Calculations on Zn$_{\mathrm{Sn}}^{0}$ in BaSrZn$_2$Sn$_2$ (P$\bar{3}$m1) (simulation box of 24 atoms) with MS0 yield a density of states within about 0.4 eV of the Fermi level of 0.385 states/eV per atom.
Calculations on YB$_6$ (Pm$\bar{3}$m) with AM05 yield a density of states within about 0.4 eV of the Fermi level of 0.123 states/eV per atom.
Calculations on Sn$_3$Si$_4$C$_3$ (P1) with DFT (LDA) yield a density of states within about 0.4 eV of the Fermi level of 0.189 states/eV per atom.
With DFT (r2SCAN), we obtain for Zn$_{\mathrm{Ni}}$ in NbNiTe$_5$ (P2$_1$/m) (sublattice concentration 1/4) a density of states within about 0.4 eV of the Fermi level of 0.330 states/eV per atom.
Calculations on Sc$_{\mathrm{Ta}}$ (site 2 of 3) in Ta$_3$Nb$_2$VC$_6$ (P3m1) (sublattice concentration 1/12) with hybrid DFT (HSE06) (remark: doubtful: the cells may differ in a second way, such as a distortion that only some of them made, so their differences needn't come from the stated change) yield a density of states within about 0.4 eV of the Fermi level of 0.272 states/eV per atom.
Calculations on Hf$_6$VCN$_6$ (I4/mmm) with r2SCAN+SOC yield a density of states within about 0.4 eV of the Fermi level of 0.365 states/eV per atom.
With r2SCAN+rVV10+SOC, we obtain for YRhAl$_5$ (P4/mmm) (remark: doubtful) a density of states within about 0.4 eV of the Fermi level of 0.228 states/eV per atom.
Calculations on v$_{\mathrm{Cl}}^{0}$ in Cs$_2$PbPdCl$_6$ (Fm$\bar{3}$m) (simulation box of 40 atoms) with hybrid DFT (HSE06) yield a density of states within about 0.4 eV of the Fermi level of 0.293 states/eV per atom.